crystal, system, functional, H-B Mayer bond order (additional bond between the two reactants), total Hirshfeld charge on the first reactant's atoms [e]
reactant complex (RC) for the ligand-exchange reaction TaH(CH3)2Cl2 + BH3 → TaH2(CH3)Cl2 + BH2CH3 in the gas phase, singlet state, ωB97X-D3(BJ), 0.61, 0.12